Relaxed structures from a DFT study of NH2NH adsorbed on Rh(211) precovered with 2.8 CH2CHCH2 per nm²

They can include metastable forms and reference structures, such as a clean host or a free molecule. Learned potentials proposed many of the starting structures, and made any amorphous part.

A slab (C9H18N2Rh72), relaxed in rev-vdW-DF2 with the first 36 atoms held:
101
Lattice="10.4379 0 0 -2.0876 10.227 0 0 0 25" pbc="T T F"
Rh 9.394 0.852 6
Rh 7.307 2.557 6
Rh 5.219 4.261 6
Rh 3.131 5.966 6
Rh 1.044 7.67 6
Rh -1.044 9.375 6
Rh 3.479 0 6.778
Rh 1.392 1.704 6.778
Rh -0.696 3.409 6.778
Rh 7.654 5.114 6.778
Rh 5.567 6.818 6.778
Rh 3.479 8.523 6.778
Rh 5.915 0.852 7.556
Rh 3.827 2.557 7.556
Rh 1.74 4.261 7.556
Rh -0.348 5.966 7.556
Rh 8.002 7.67 7.556
Rh 5.915 9.375 7.556
Rh 0 0 8.334
Rh 8.35 1.704 8.334
Rh 6.263 3.409 8.334
Rh 4.175 5.114 8.334
Rh 2.088 6.818 8.334
Rh 0 8.523 8.334
Rh 2.436 0.852 9.112
Rh 0.348 2.557 9.112
Rh 8.698 4.261 9.112
Rh 6.611 5.966 9.112
Rh 4.523 7.67 9.112
Rh 2.436 9.375 9.112
Rh 6.959 0 9.89
Rh 4.871 1.704 9.89
Rh 2.783 3.409 9.89
Rh 0.696 5.114 9.89
Rh -1.392 6.818 9.89
Rh 6.959 8.523 9.89
Rh 3.124 5.957 10.641
Rh 1.037 7.666 10.638
Rh -1.055 9.369 10.643
Rh 9.382 0.845 10.652
Rh 7.296 2.546 10.655
Rh 5.21 4.24 10.656
Rh 1.365 1.698 11.432
Rh 9.723 3.395 11.441
Rh 7.664 5.088 11.433
Rh 5.554 6.797 11.401
Rh 3.466 8.509 11.398
Rh 1.371 10.221 11.403
Rh 5.914 0.86 12.198
Rh 3.831 2.557 12.242
Rh 1.733 4.263 12.193
Rh -0.343 5.962 12.229
Rh 8.002 7.675 12.168
Rh 5.918 9.378 12.202
Rh 8.325 1.683 12.995
Rh 6.253 3.41 13.012
Rh 4.178 5.117 13.007
Rh 2.086 6.82 12.998
Rh 0.006 8.529 13.013
Rh 8.341 10.222 13.008
Rh 2.397 0.847 13.695
Rh 6.579 5.951 13.685
Rh 4.519 7.656 13.688
Rh 2.424 9.336 13.673
Rh 0.317 2.535 13.8
Rh 8.665 4.24 13.861
Rh 4.795 1.578 14.526
Rh 2.797 3.421 14.475
Rh 0.731 5.212 14.483
Rh 9.018 6.849 14.451
Rh 6.942 8.491 14.475
Rh 4.822 10.163 14.471
H 7.308 2.808 15.67
H 9.437 1.357 15.762
C -0.38 2.264 15.778
C 7.939 3.687 15.804
H 4.172 5.201 15.92
H 2.242 6.88 15.943
H -0.88 9.425 15.876
C 9.334 3.51 15.97
N 8.222 7.963 15.987
C 3.475 4.401 16.205
C 1.553 6.074 16.221
H 7.455 4.546 16.278
H 0.532 2.158 16.383
H 1.787 10.054 16.442
C 6.627 0.154 16.54
C 4.193 0.875 16.471
H -0.564 4.33 16.458
C 2.114 4.777 16.469
C 5.576 1.163 16.597
N -1.38 8.928 16.628
H 7.763 7.42 16.727
H 0.716 6.402 16.849
H 3.458 1.557 16.904
H 3.914 3.642 16.86
H 4.234 9.371 16.853
H 7.584 0.461 16.982
H 5.858 2.16 16.954
H 1.529 4.087 17.086
H 8.468 9.617 17.115

A slab (C9H18N2Rh72), relaxed in rev-vdW-DF2 with the first 36 atoms held:
101
Lattice="10.4379 0 0 -2.0876 10.227 0 0 0 25" pbc="T T F"
Rh 9.394 0.852 6
Rh 7.307 2.557 6
Rh 5.219 4.261 6
Rh 3.131 5.966 6
Rh 1.044 7.67 6
Rh -1.044 9.375 6
Rh 3.479 0 6.778
Rh 1.392 1.704 6.778
Rh -0.696 3.409 6.778
Rh 7.654 5.114 6.778
Rh 5.567 6.818 6.778
Rh 3.479 8.523 6.778
Rh 5.915 0.852 7.556
Rh 3.827 2.557 7.556
Rh 1.74 4.261 7.556
Rh -0.348 5.966 7.556
Rh 8.002 7.67 7.556
Rh 5.915 9.375 7.556
Rh 0 0 8.334
Rh 8.35 1.704 8.334
Rh 6.263 3.409 8.334
Rh 4.175 5.114 8.334
Rh 2.088 6.818 8.334
Rh 0 8.523 8.334
Rh 2.436 0.852 9.112
Rh 0.348 2.557 9.112
Rh 8.698 4.261 9.112
Rh 6.611 5.966 9.112
Rh 4.523 7.67 9.112
Rh 2.436 9.375 9.112
Rh 6.959 0 9.89
Rh 4.871 1.704 9.89
Rh 2.783 3.409 9.89
Rh 0.696 5.114 9.89
Rh -1.392 6.818 9.89
Rh 6.959 8.523 9.89
Rh 9.383 0.841 10.65
Rh 7.304 2.55 10.648
Rh 5.216 4.25 10.647
Rh 3.118 5.955 10.646
Rh 1.035 7.665 10.655
Rh -1.048 9.348 10.676
Rh 1.378 1.68 11.422
Rh 9.727 3.401 11.412
Rh 7.646 5.087 11.418
Rh 5.556 6.799 11.399
Rh 3.467 8.521 11.405
Rh 1.388 10.218 11.388
Rh 3.818 2.562 12.198
Rh 1.737 4.268 12.23
Rh -0.357 5.957 12.182
Rh 8.018 7.659 12.217
Rh 5.916 9.383 12.194
Rh 5.909 0.835 12.254
Rh 10.406 0 13.011
Rh 8.347 1.694 13.019
Rh 6.27 3.401 12.991
Rh 4.177 5.115 13.014
Rh 2.116 6.788 12.991
Rh 0.007 8.521 13.101
Rh 2.407 0.895 13.741
Rh 0.333 2.525 13.683
Rh 6.584 5.954 13.685
Rh 4.517 7.643 13.687
Rh 8.655 4.2 13.804
Rh 2.419 9.371 13.757
Rh 8.966 6.781 14.441
Rh 4.885 1.753 14.468
Rh 2.749 3.434 14.486
Rh 0.62 5.072 14.473
Rh 6.919 8.478 14.464
Rh 4.827 10.148 14.519
N 0.856 8.808 14.965
N 0.212 9.966 15.539
H 0.878 8.003 15.604
H -0.761 9.746 15.799
C 8.721 3.888 15.891
H 5.973 3.681 15.953
H 8.591 2.817 16.085
H 3.94 5.117 16.15
C 5.411 2.78 16.221
H 2.84 0.115 16.33
C 3.33 4.224 16.336
C -0.411 4.431 16.282
H 7.87 4.483 16.258
C -0.202 5.847 16.31
H -1.146 6.477 16.383
C 4.017 2.977 16.505
C 6.883 8.905 16.508
C 5.842 9.924 16.522
H 4.154 8.572 16.644
C 4.453 9.622 16.553
H 8.244 0.73 16.712
H 0.3 3.77 16.791
H 5.967 2.083 16.855
H 0.599 6.272 16.929
H 7.866 9.253 16.856
H 5.842 0.106 16.997
H 2.451 4.399 16.965
H 6.606 7.942 16.964
H 3.501 2.2 17.081

A slab (C9H18N2Rh72), relaxed in rev-vdW-DF2 with the first 36 atoms held:
101
Lattice="10.4379 0 0 -2.0876 10.227 0 0 0 25" pbc="T T F"
Rh 9.394 0.852 6
Rh 7.307 2.557 6
Rh 5.219 4.261 6
Rh 3.131 5.966 6
Rh 1.044 7.67 6
Rh -1.044 9.375 6
Rh 3.479 0 6.778
Rh 1.392 1.704 6.778
Rh -0.696 3.409 6.778
Rh 7.654 5.114 6.778
Rh 5.567 6.818 6.778
Rh 3.479 8.523 6.778
Rh 5.915 0.852 7.556
Rh 3.827 2.557 7.556
Rh 1.74 4.261 7.556
Rh -0.348 5.966 7.556
Rh 8.002 7.67 7.556
Rh 5.915 9.375 7.556
Rh 0 0 8.334
Rh 8.35 1.704 8.334
Rh 6.263 3.409 8.334
Rh 4.175 5.114 8.334
Rh 2.088 6.818 8.334
Rh 0 8.523 8.334
Rh 2.436 0.852 9.112
Rh 0.348 2.557 9.112
Rh 8.698 4.261 9.112
Rh 6.611 5.966 9.112
Rh 4.523 7.67 9.112
Rh 2.436 9.375 9.112
Rh 6.959 0 9.89
Rh 4.871 1.704 9.89
Rh 2.783 3.409 9.89
Rh 0.696 5.114 9.89
Rh -1.392 6.818 9.89
Rh 6.959 8.523 9.89
Rh 9.383 0.836 10.643
Rh 7.302 2.549 10.643
Rh 5.212 4.253 10.64
Rh 3.117 5.955 10.639
Rh 1.024 7.659 10.661
Rh -1.05 9.347 10.687
Rh 1.383 1.679 11.422
Rh 9.731 3.396 11.397
Rh 7.638 5.104 11.395
Rh 5.55 6.803 11.405
Rh 3.455 8.514 11.412
Rh 1.387 10.22 11.385
Rh 5.9 0.838 12.246
Rh 3.828 2.554 12.194
Rh 1.749 4.266 12.209
Rh -0.357 5.974 12.2
Rh 8.018 7.668 12.237
Rh 5.913 9.384 12.194
Rh 10.403 0.011 13.012
Rh 8.35 1.703 13.02
Rh 6.275 3.411 12.98
Rh 4.166 5.11 13.013
Rh 2.103 6.782 12.995
Rh -0.008 8.515 13.118
Rh 2.401 0.897 13.743
Rh 0.324 2.556 13.704
Rh 8.678 4.217 13.668
Rh 6.56 5.953 13.683
Rh 4.508 7.649 13.693
Rh 2.413 9.381 13.753
Rh 4.918 1.794 14.485
Rh 2.742 3.409 14.467
Rh 0.625 5.083 14.467
Rh 8.93 6.673 14.542
Rh 6.898 8.496 14.463
Rh 4.829 10.169 14.504
N 0.868 8.816 14.97
N 0.227 9.974 15.544
H 0.921 8.026 15.623
H 6.095 3.817 15.841
H -0.745 9.756 15.812
C 5.668 2.859 16.159
H 3.884 4.957 16.244
H 2.858 0.13 16.328
C 3.401 3.977 16.36
H 8.25 4.807 16.439
C 6.929 9.173 16.443
C 4.286 2.842 16.503
C 0.437 5.593 16.495
C 8.367 5.896 16.472
C 5.849 10.153 16.466
H 8.215 0.981 16.582
C -0.763 6.427 16.594
C 4.484 9.778 16.577
H 6.36 2.216 16.707
H 4.245 8.72 16.737
H 7.914 9.589 16.699
H 1.369 6.071 16.831
H 0.323 4.583 16.923
H 7.516 6.431 16.892
H 5.843 0.249 16.993
H 2.53 3.986 17.022
H -0.66 7.442 17.002
H 6.715 8.255 17.011
H 3.916 2.004 17.107

A slab (C9H18N2Rh72), relaxed in rev-vdW-DF2 with the first 36 atoms held:
101
Lattice="10.4379 0 0 -2.0876 10.227 0 0 0 25" pbc="T T F"
Rh 9.394 0.852 6
Rh 7.307 2.557 6
Rh 5.219 4.261 6
Rh 3.131 5.966 6
Rh 1.044 7.67 6
Rh -1.044 9.375 6
Rh 3.479 0 6.778
Rh 1.392 1.704 6.778
Rh -0.696 3.409 6.778
Rh 7.654 5.114 6.778
Rh 5.567 6.818 6.778
Rh 3.479 8.523 6.778
Rh 5.915 0.852 7.556
Rh 3.827 2.557 7.556
Rh 1.74 4.261 7.556
Rh -0.348 5.966 7.556
Rh 8.002 7.67 7.556
Rh 5.915 9.375 7.556
Rh 0 0 8.334
Rh 8.35 1.704 8.334
Rh 6.263 3.409 8.334
Rh 4.175 5.114 8.334
Rh 2.088 6.818 8.334
Rh 0 8.523 8.334
Rh 2.436 0.852 9.112
Rh 0.348 2.557 9.112
Rh 8.698 4.261 9.112
Rh 6.611 5.966 9.112
Rh 4.523 7.67 9.112
Rh 2.436 9.375 9.112
Rh 6.959 0 9.89
Rh 4.871 1.704 9.89
Rh 2.783 3.409 9.89
Rh 0.696 5.114 9.89
Rh -1.392 6.818 9.89
Rh 6.959 8.523 9.89
Rh 9.392 0.844 10.645
Rh 7.294 2.546 10.65
Rh 5.221 4.262 10.639
Rh -1.046 9.367 10.643
Rh 3.126 5.953 10.656
Rh 1.036 7.655 10.652
Rh 1.388 1.674 11.428
Rh 9.731 3.392 11.399
Rh 7.633 5.115 11.44
Rh 5.561 6.803 11.445
Rh 3.479 8.5 11.417
Rh 1.372 10.206 11.431
Rh 5.916 0.853 12.217
Rh 3.838 2.569 12.158
Rh 1.742 4.254 12.229
Rh -0.326 5.957 12.185
Rh 7.996 7.678 12.221
Rh 5.903 9.374 12.194
Rh 8.348 1.712 13.013
Rh 6.274 3.402 12.994
Rh 4.17 5.092 12.983
Rh 2.091 6.819 13.01
Rh 0.002 8.506 13.021
Rh 8.336 10.214 13.006
Rh 0.318 2.536 13.683
Rh 8.714 4.253 13.694
Rh 2.455 9.346 13.692
Rh 2.397 0.796 13.753
Rh 4.5 7.626 13.807
Rh 6.599 5.917 13.897
Rh 4.837 1.682 14.436
Rh 2.766 3.351 14.441
Rh 6.931 0.033 14.5
Rh 0.71 5.083 14.503
Rh -1.359 6.777 14.454
Rh 6.986 8.574 14.47
H 5.51 4.236 15.731
H 3.644 5.985 15.717
C 6.229 5.056 15.838
C 4.373 6.808 15.754
N 2.522 0.927 15.901
N 3.438 2.058 15.926
H 10.095 0.288 15.979
C 5.75 6.384 15.971
H 8.104 1.859 16.055
C 7.378 9.65 16.233
H 2.946 0.088 16.322
C 7.467 1 16.301
H 7.176 4.783 16.312
H 1.504 6.931 16.281
H 1.626 1.157 16.352
C 0.604 6.312 16.368
C -0.666 7.019 16.408
H 4.038 7.651 16.374
H 6.418 7.103 16.462
C 5.991 9.955 16.505
C 0.771 4.928 16.637
H -0.581 8.102 16.568
H 6.574 1.243 16.885
H 3.661 2.335 16.892
H 7.858 8.932 16.909
H -0.085 4.345 16.995
H 1.748 4.571 16.972
H 8.991 6.555 17.033
H 5.429 9.214 17.082

A slab (C9H15Rh72), relaxed in rev-vdW-DF2 with the first 36 atoms held:
96
Lattice="10.4379 0 0 -2.0876 10.227 0 0 0 25" pbc="T T F"
Rh 9.394 0.852 6
Rh 7.307 2.557 6
Rh 5.219 4.261 6
Rh 3.131 5.966 6
Rh 1.044 7.67 6
Rh -1.044 9.375 6
Rh 3.479 0 6.778
Rh 1.392 1.704 6.778
Rh -0.696 3.409 6.778
Rh 7.654 5.114 6.778
Rh 5.567 6.818 6.778
Rh 3.479 8.523 6.778
Rh 5.915 0.852 7.556
Rh 3.827 2.557 7.556
Rh 1.74 4.261 7.556
Rh -0.348 5.966 7.556
Rh 8.002 7.67 7.556
Rh 5.915 9.375 7.556
Rh 0 0 8.334
Rh 8.35 1.704 8.334
Rh 6.263 3.409 8.334
Rh 4.175 5.114 8.334
Rh 2.088 6.818 8.334
Rh 0 8.523 8.334
Rh 2.436 0.852 9.112
Rh 0.348 2.557 9.112
Rh 8.698 4.261 9.112
Rh 6.611 5.966 9.112
Rh 4.523 7.67 9.112
Rh 2.436 9.375 9.112
Rh 6.959 0 9.89
Rh 4.871 1.704 9.89
Rh 2.783 3.409 9.89
Rh 0.696 5.114 9.89
Rh -1.392 6.818 9.89
Rh 6.959 8.523 9.89
Rh 9.39 0.844 10.645
Rh 7.293 2.547 10.647
Rh 5.212 4.252 10.648
Rh -1.047 9.365 10.644
Rh 3.128 5.952 10.653
Rh 1.036 7.654 10.652
Rh 1.375 1.682 11.398
Rh 9.722 3.391 11.402
Rh 7.626 5.111 11.439
Rh 5.559 6.796 11.443
Rh 3.481 8.492 11.421
Rh 1.384 10.196 11.402
Rh 5.933 0.837 12.191
Rh 3.823 2.553 12.181
Rh 1.723 4.268 12.198
Rh -0.337 5.965 12.18
Rh 7.995 7.676 12.218
Rh 5.912 9.367 12.19
Rh 8.355 1.707 13.014
Rh 6.271 3.39 13.003
Rh 4.158 5.086 12.991
Rh 2.084 6.825 13.009
Rh 0.002 8.518 13.03
Rh 8.348 10.214 13.014
Rh 2.423 0.827 13.69
Rh 0.34 2.522 13.69
Rh 8.711 4.246 13.691
Rh 2.438 9.366 13.701
Rh 4.495 7.624 13.802
Rh 6.594 5.913 13.889
Rh 4.818 1.669 14.405
Rh 2.755 3.331 14.408
Rh 6.928 0.028 14.487
Rh 0.706 5.078 14.485
Rh -1.363 6.768 14.455
Rh 6.979 8.569 14.468
H 5.479 4.238 15.723
H 3.631 5.985 15.709
C 4.359 6.808 15.75
C 6.206 5.052 15.828
H 10.119 0.249 16.025
H 8.113 1.855 16.039
C 5.733 6.381 15.969
C 7.364 9.633 16.245
C 7.466 1.004 16.284
H 7.148 4.77 16.307
H 1.52 6.934 16.261
C 0.638 6.291 16.356
C -0.644 6.973 16.408
H 4.023 7.65 16.368
H 6.401 7.094 16.468
C 5.978 9.954 16.498
C 0.841 4.909 16.614
H -0.576 8.056 16.578
H 6.572 1.256 16.864
H 1.832 4.57 16.931
H 7.812 8.887 16.912
H 0.009 4.3 16.984
H 9.021 6.481 17.02
H 5.397 9.221 17.068
